Formula	Case	Method	Shortest P–Cu interatomic distance [Å]	Bader charge of the P solute [e]	Expansion normal to the boundary relative to the clean boundary [Å]
P at the Σ5 (210)[001] symmetric tilt grain boundary in fcc Cu	substituting for Cu, 1.17 solute atoms per nm²	r2SCAN	2.21	-0.61	-0.01